Si–Si bond breaking by HF attack on SiH₂(OH)-Si(OH)₃ in water (cluster model for Si), 3 additional explicit water molecules, 1 M etchant, associative mechanism
functional: ωB97M-V/C-PCM//B3LYP-D4
remark: this method missed its lab check
complexation free energy at 25 °C (reactant complex minus separated reactants): 16.4 kJ/mol
first transition-state Gibbs energy referenced to infinitely separated reactants (silicon–fluorine bond formation and 2 hydrogen transfers, 25 °C): 83.7 kJ/mol
free-energy difference at 25 °C (first intermediate, an adduct, minus separated reactants): 55.1 kJ/mol
ΔG_TS2 (Si-Si breaking, T = 25 °C, relative to the free reactants): 83.6 kJ/mol
free energy of intermediate 2, with the bond cleaved and a new group on the centre, relative to the isolated reactants at 25 °C: 72.5 kJ/mol
Gibbs free energy of the product complex relative to the separated reactants at 25 °C: -126.6 kJ/mol

aqueous cleavage of the In-O bond of In(OH)2(H2O)-OSn(OH)3 (a cluster model of an oxide of In, Ga, Zn or Sn, such as IGZO or ITO) by HCl, 3 more waters included explicitly, 1 mol dm⁻³ etchant with its components already associated, metal first takes up the new ligand
functional: LC-ωPBE-D3(BJ)/SMD//B3LYP-D4
remark: this method missed its lab check; includes the metal's uptake of water; the metal may hold too few waters; forms with a further bridge, which can be much lower, were left out
complexation free energy at 25 °C (reactant complex minus separated reactants): -121.8 kJ/mol
free energy of the In–Cl bond-forming transition state TS1 relative to the isolated reactants at 25 °C: -88.3 kJ/mol
free energy at 25 °C of the intermediate with the bond unbroken and a new non-aqua ligand on the metal centre, relative to the isolated reactants: -144.5 kJ/mol
Gibbs free energy change ΔG on going from the separated reactants to the second TS (In–O scission) at 25 °C: -98.9 kJ/mol
Gibbs free energy of the product complex relative to the separated reactants at 25 °C: -104.2 kJ/mol

breaking of the Si-N bond in a cluster model of SiCN, Si(CH₃)₃-NHSiH₃, on reaction with H₃PO₄ in the aqueous phase, direct mechanism with no adduct intermediate, 3 additional explicit waters, etchant concentration 1 mol/L
functional: LC-ωPBE-D3(BJ)/SMD//B3LYP-D4
remark: this method missed its lab check
complexation free energy at 25 °C (reactant complex minus separated reactants): 5.5 kJ/mol
transition-state free energy relative to infinitely separated reactants at 25 °C (Si–O bond forms as Si–N bond breaks): 46.9 kJ/mol
Gibbs free energy of the product complex relative to the separated reactants at 25 °C: -44.2 kJ/mol

aqueous oxidation of the Si-Si bond of SiH-Si at a corner of a ten-atom cage cut from silicon and capped with H, as on a (111) face (a cluster model of silicon) by peracetic acid, one-step oxidation, [etchant] = 1 M, 3 extra explicit H2O
functional: r2SCAN-D4/SMD//B3LYP-D4
remark: this method missed its lab check
complexation free energy at 25 °C (reactant complex minus separated reactants): 24.1 kJ/mol
Gibbs energy of the transition state relative to the separated reactants (2 Si-O bonds form, Si-Si breaks, O-O breaks and H transfer, 25 °C): 77.2 kJ/mol
Gibbs free energy of the product complex relative to the separated reactants at 25 °C: -425.0 kJ/mol

the aqueous cleavage of the Si-O bond of Si(OH)F2-OSiH3 (a cluster model of SiO2) by OH⁻ with N(CH3)4⁺, 3 further explicit waters, etchant at 1 mol/L, its parts already together, associative path
functional: r2SCAN-D4/SMD//B3LYP-D4
remark: this method missed its lab check
complexation free energy at 25 °C (reactant complex minus separated reactants): -43.5 kJ/mol
first transition-state Gibbs energy referenced to infinitely separated reactants (silicon–oxygen bond formation and 2 hydrogen transfers, 25 °C): 6.0 kJ/mol
free energy of the adduct intermediate relative to the isolated reactants at 25 °C: -57.0 kJ/mol
Gibbs free energy change ΔG on going from the separated reactants to the second TS (Si–O scission) at 25 °C: -10.6 kJ/mol
Gibbs free energy of the product complex relative to the separated reactants at 25 °C: -42.3 kJ/mol

the aqueous cleavage of the Si-O bond of Si(OSi(OH)3)2F-OSi(OH)3 (a cluster model of SiO2) by water, 3 further explicit waters, in pure water, associative path
functional: PBE0-D3(BJ)/SMD//B3LYP-D4
remark: this method missed its lab check
complexation free energy at 25 °C (reactant complex minus separated reactants): -14.0 kJ/mol
free-energy difference at 25 °C (first intermediate, an adduct, minus separated reactants): 47.2 kJ/mol
Gibbs free energy of the second transition state (H transfer) relative to the separated reactants at 25 °C: 53.7 kJ/mol
ΔG(separated reactants → adduct Int2) at 25 °C: 51.0 kJ/mol
G(TS3, H transfer) − G(isolated reactants) at 25 °C: 56.8 kJ/mol
G_rel of the 3rd intermediate (adduct, T = 25 °C, zero at isolated reactants): 53.2 kJ/mol

the aqueous cleavage of the Si-O bond of Si(C(CH3)3)(OH)2-OSiH3 (a cluster model of a low-k film or a silane's monolayer) by F⁻, 3 further explicit waters, etchant at 1 mol/L, associative path
functional: PBE0-D3(BJ)/SMD//B3LYP-D4
remark: this method missed its lab check
complexation free energy at 25 °C (reactant complex minus separated reactants): 16.5 kJ/mol
free energy of the Si–F bond-forming transition state TS1 relative to the isolated reactants at 25 °C: 74.7 kJ/mol
free energy of the adduct intermediate relative to the isolated reactants at 25 °C: 58.8 kJ/mol
Gibbs free energy change ΔG on going from the separated reactants to the second TS (Si–O scission) at 25 °C: 90.1 kJ/mol
Gibbs free energy of the product complex relative to the separated reactants at 25 °C: 29.9 kJ/mol

Si-N cleavage reaction in silicon nitride wet etching by aqueous HF₂⁻ (model cluster SiF₃-NH₂), 3 additional explicit water molecules, 1 M etchant, associative mechanism
functional: DLPNO-CCSD(T)/CBS//B3LYP-D4 plus ωB97M-V/SMD solvation
remark: this method missed its lab check
complexation free energy at 25 °C (reactant complex minus separated reactants): 30.5 kJ/mol
free-energy difference at 25 °C (first intermediate, an adduct, minus separated reactants): -19.3 kJ/mol
Gibbs free energy of TS2 (2 H transfers) relative to the separated reactants at 25 °C: -3.4 kJ/mol
ΔG(separated reactants → adduct Int2) at 25 °C: -48.7 kJ/mol
ΔG(isolated reactants → TS3) at 25 °C with the Si-O bond forming in TS3: -35.8 kJ/mol
G_rel of the 3rd intermediate (adduct, T = 25 °C, zero at isolated reactants): -75.9 kJ/mol

the aqueous cleavage of the B-O bond of [BF(OH)2-OH]⁻ by HF, 3 further explicit waters, etchant at 1 mol/L, dissociative path
functional: ωB97M-V/C-PCM//B3LYP-D4
remark: this method missed its lab check
complexation free energy at 25 °C (reactant complex minus separated reactants): -11.0 kJ/mol
Gibbs energy of the first transition state relative to the separated reactants (B-O breaks, 25 °C): 15.2 kJ/mol
intermediate-state free energy ΔG measured from the separate reactants at 25 °C (bond ruptured, nothing bound in its place): -18.6 kJ/mol
Gibbs free energy change ΔG on going from the separated reactants to the second TS (B–F bond formation) at 25 °C: 13.0 kJ/mol
Gibbs free energy of the product complex relative to the separated reactants at 25 °C: -33.3 kJ/mol

HF₂⁻-mediated Si–O bond scission in the SiO₂ model cluster Si(OH)F₂-OSiH₃ in water, 6 additional explicit water molecules, 1 M etchant, associative mechanism
functional: r2SCAN-D4/SMD//B3LYP-D4
remark: this method missed its lab check
complexation free energy at 25 °C (reactant complex minus separated reactants): 7.7 kJ/mol
free energy of the Si–F bond-forming transition state TS1 relative to the isolated reactants at 25 °C: 24.0 kJ/mol
free-energy difference at 25 °C (first intermediate, an adduct, minus separated reactants): -0.1 kJ/mol
ΔG‡ of TS2 (Si–F bond making with H transfer, 25 °C) measured from the separated reactants: 24.4 kJ/mol
ΔG(separated reactants → adduct Int2) at 25 °C: -6.6 kJ/mol
G_rel of the 3rd intermediate (adduct, T = 25 °C, zero at isolated reactants): -3.0 kJ/mol

breaking of the Si-O bond in a cluster model of SiO₂, Si(OH)₃-OSiH₃, on reaction with H₂SO₄ in the aqueous phase, associative reaction path, 1 M etchant as a preformed complex, 3 added explicit waters
functional: LC-ωPBE-D3(BJ)/SMD//B3LYP-D4
remark: this method missed its lab check
complexation free energy at 25 °C (reactant complex minus separated reactants): 12.9 kJ/mol
free energy of the adduct intermediate relative to the isolated reactants at 25 °C: 62.6 kJ/mol
Gibbs free energy change ΔG on going from the separated reactants to the second TS (Si–O scission) at 25 °C: 69.9 kJ/mol
Gibbs free energy of the product complex relative to the separated reactants at 25 °C: 38.5 kJ/mol

the aqueous cleavage of the Si-O bond of Si(CH3)(OCH3)(CH2OC(O)(C(CH3)(=CH2)))-OCH3 by acid hydrolysis with H3O⁺, 3 further explicit waters, etchant at 1 mol/L, associative path
functional: r2SCAN-D4/SMD//B3LYP-D4
remark: this method missed its lab check; probably too high, as the hydronium must stay beside the bond
complexation free energy at 25 °C (reactant complex minus separated reactants): 14.1 kJ/mol
Gibbs free energy of the first transition state (Si-O bond formation and H transfer) relative to the separated reactants at 25 °C: 62.0 kJ/mol
free energy of the adduct intermediate relative to the isolated reactants at 25 °C: 60.7 kJ/mol
free energy of the second transition state (Si–O bond breaking and hydrogen transfer) with respect to the isolated reactants at 25 °C: 63.2 kJ/mol
Gibbs free energy of the product complex relative to the separated reactants at 25 °C: 16.7 kJ/mol

aqueous cleavage of the Ga-O bond of Ga(OH)2(H2O)-OIn(OH)2(H2O) (a cluster model of an oxide of In, Ga, Zn or Sn, such as IGZO or ITO) by HF2⁻, 3 additional explicit water molecules, 1 M etchant, pathway in which the metal first binds the incoming group
functional: ωB97M-V/SMD//B3LYP-D4
remark: this method missed its lab check; includes the metal's uptake of water; the metal may hold too few waters; forms with a further bridge, which can be much lower, were left out
complexation free energy at 25 °C (reactant complex minus separated reactants): -49.6 kJ/mol
free energy of the Ga–F bond-forming transition state TS1 relative to the isolated reactants at 25 °C: -37.5 kJ/mol
free energy of intermediate 1 (bond not yet cleaved, new ligand other than water bound to the metal) at 25 °C with respect to the separated reactants: -39.8 kJ/mol
Gibbs free energy change ΔG on going from the separated reactants to the second TS (Ga–F bond formation) at 25 °C: -37.7 kJ/mol
second-intermediate free energy referenced to the free reactants (bond not yet broken, entering group other than water bonded to the metal, 25 °C): -55.1 kJ/mol
Gibbs free energy of the product complex relative to the separated reactants at 25 °C: -37.3 kJ/mol

Si-N cleavage reaction in silicon nitride wet etching by aqueous OH⁻ (model cluster Si(NH₂)₃-NHSi(OH)₃), 3 additional explicit water molecules, 1 M etchant, associative mechanism
functional: LC-ωPBE-D3(BJ)/SMD//B3LYP-D4
remark: this method missed its lab check
complexation free energy at 25 °C (reactant complex minus separated reactants): 1.0 kJ/mol
Gibbs free energy of the first transition state (Si-O bond formation and H transfer) relative to the separated reactants at 25 °C: 51.6 kJ/mol
free-energy difference at 25 °C (first intermediate, an adduct, minus separated reactants): 39.4 kJ/mol
ΔG(separated reactants → adduct Int2) at 25 °C: -12.6 kJ/mol
relative free energy of TS3 (2 H transfers, 25 °C, isolated reactants = 0): 15.7 kJ/mol
G_rel of the 3rd intermediate (adduct, T = 25 °C, zero at isolated reactants): -6.1 kJ/mol

Si-H scission by H2O (aq., SiH₂(GeH₃)-H cluster for SiGe), 3 additional explicit water molecules, pure water, direct pathway without an adduct
functional: ωB97M-V/SMD//B3LYP-D4
remark: this method missed its lab check
complexation free energy at 25 °C (reactant complex minus separated reactants): 22.8 kJ/mol
Gibbs energy of activation Δ‡G from separated reactants (silicon–oxygen bond formation, silicon–hydrogen bond cleavage and 4 hydrogen transfers, T = 25 °C): 130.4 kJ/mol
Gibbs free energy of the product complex relative to the separated reactants at 25 °C: -34.0 kJ/mol

oxidation of the Si–Si bond in the silicon cluster model Si(SiH₃)₂(OH)-SiH₃ by ClO⁻ in aqueous solution, microsolvated by 3 additional H2O, c(etchant) = 1 mol/L, oxidation in multiple steps
functional: ωB97M-V/C-PCM//B3LYP-D4
remark: this method missed its lab check
complexation free energy at 25 °C (reactant complex minus separated reactants): 16.7 kJ/mol
free energy of the Si–O bond-forming transition state TS1 relative to the isolated reactants at 25 °C: 34.9 kJ/mol
relative Gibbs energy of the intermediate (bond unbroken, 25 °C, separated reactants = 0): 24.5 kJ/mol
Gibbs energy of the second transition state relative to the separated reactants (Si-O forms, Si-Si breaks and O-Cl breaks, 25 °C): 39.4 kJ/mol
Gibbs free energy of the product complex relative to the separated reactants at 25 °C: -486.2 kJ/mol